Calculated properties

Crystal  Space group  Case  Functional  Remark  Result  measured
NaAlP2Se6  C2  -  HSE06+D3  -  calculated bandgap energy 2.9 eV  -
Hf6AgSb2  P-62m  -  SevenNet-l3i5 (machine-learned potential)  -  ΔHf -0.3 eV atom⁻¹  -
rhombohedral Mg4Au3Cu intermetallic  R-3m  (11-20) slab, 6.8 Å film  r2SCAN  -  mean density of states in a window of roughly ±0.2 eV centred on EF 0.333 states/eV per atom  -
tetragonal CrOF3  P4_1  vanadium on the Cr site, 1 in 8  r2SCAN  -  cell length a 5.165 Å; unit cell dimension c 8.888 Å; mean separation between the doped site and its nearest neighbour (NN) 1.543 Å; ΔV/V (per-atom volumes) 0.677 %  -
NdTe2  P4/nmm  -  PBEsol  -  largest local spin magnetic moment μ_spin 3.056 μ_B  -
orthorhombic vanadium oxide V2O5  Fdd2  neutral O vacancy (Vac_O) (site 3 of 3), 28-atom cell  LDA  -  calculated widest band gap in the vicinity of the Fermi level 1.885 eV; calculated energy separation between the highest filled and lowest empty states 0.023 eV  undoped V2O5 (Pmmn): band gap 2.4 eV
monoclinic strontium yttrium copper selenide SrYCuSe3 (010)  P2_1/m  8.1 Å film  mTASK  -  ionization potential 4.6 eV  -
tetragonal Ba2Pt2InPbGe4  P4mm  -  PBEsol  -  mean density of states in a window of roughly ±0.4 eV centred on EF 0.355 states/eV per atom  -
trigonal titanium tin platinum selenide TiSn2PtSe8  P3m1  Ta on the Sn site (Ta_Sn) (site 1 of 2), 1 in 6  HSE06  doubtful: it includes the strain energy of another functional's geometry  ΔE_sub -1.2 eV  -
hexagonal Zr6CuGa2 intermetallic  P-62m  -  vdW-DF2  -  ΔHf -0.2 eV atom⁻¹  -
Hf4Zr3N7  C2/m  -  N12  -  mean density of states in a window of roughly ±0.4 eV centred on EF 0.327 states/eV per atom  -
monoclinic mercury zinc telluride HgZn3Te4 (010)  Cm  10.9 Å film  PBEsol+D3(BJ)  doubtful: it includes the strain energy of another functional's geometry  specific surface energy 0.5 J/m²  -
YFeF6  -  Co substituting for Fe in a sheet, 25% Co  r2SCAN  -  conduction band minimum below the vacuum level 7.3 eV  -
tetragonal TiGa intermetallic  I4_1/amd  -  r2SCAN  -  cell volume per atom 16 Å3/atom  -
kesterite-type Cu2ZnGeTe4  -  Ca on the Cu site (Ca_Cu) (site 2 of 2), 1 in 8  r2SCAN  -  cell length a 6.146 Å; unit cell dimension c 12.05 Å; mean dopant-site bond length (CN = 4) 2.981 Å; ΔV/V (per-atom volumes) 4.621 %  -
tetragonal HfZrIr4Zn2 intermetallic  P4/mmm  neutral Ir vacancy (V_Ir), 32-atom cell  r2SCAN  -  average outward displacement of the defect's nearest neighbors -0.071 Å; maximum host-atom displacement 0.124 Å  -
monoclinic vanadium niobium oxide VNbO4  C2/m  -  PBEsol  -  cell volume per atom 12 Å3/atom  -
In3Ga4P7  R3m  neutral P-on-Ga antisite (site 1 of 4), 42-atom cell, from the pure elements  HSE06  doubtful: it includes the strain energy of another functional's geometry  defect formation enthalpy ΔHf 3.1 eV  -
tetragonal zirconium titanium niobium nitride Zr2TiNbN4 (110)  P4mm  8.9 Å film  r2SCAN  -  mean density of states in a window of roughly ±0.2 eV centred on EF 0.357 states/eV per atom  -
Ga6Ge5  R-3c  -  r2SCAN  -  cell length a 11.50 Å; unit cell dimension c 11.58 Å  -
monoclinic Sc4TeSe5  C2  -  PBEsol  -  ΔHf -1.6 eV atom⁻¹  -
orthorhombic iron cobalt germanide FeCo2Ge2  Pmma  -  PBEsol  -  bulk elastic modulus 188 GPa  -
HfZrAsP  P-3m1  neutral Zr vacancy, 32-atom cell  HSE06  -  mean density of states in a window of roughly ±0.4 eV centred on EF 0.307 states/eV per atom  -
tetragonal Ba2Pd4Zn3Ga intermetallic  P-4m2  -  HSE06  -  mean density of states in a window of roughly ±0.4 eV centred on EF 0.370 states/eV per atom  -